Computed values

AlB₅P₆ [Amm2, no. 38] by rev-vdW-DF2 → a-axis lattice constant 7.032 Å, cell length b 3.296 Å, lattice parameter c 17.56 Å, crystallographic density D_x 2.178 g/cc, average nearest-neighbour interatomic distance 1.890 Å